First-principles data

formula  case  theory  remark  nuclear quadrupole coupling constant C_Q of ¹⁷O [MHz]
InGaZnO$_{4}$ in a low-density amorphous state at 5.24 g/cm³  O atom (bonded to 3 In and 1 Zn at 2.06 to 2.27 Å), pristine structure from quench run 5  r²SCAN with semicore states  such values missed their lab check; a learned potential made the glass  3.70